[r2SCAN+rVV10] orthorhombic Nb2C(100)/trigonal Li2ZrF6(10-10) interface (remark: this method failed a lab check: work of separation): ideal work of separation = 1.11 J/m2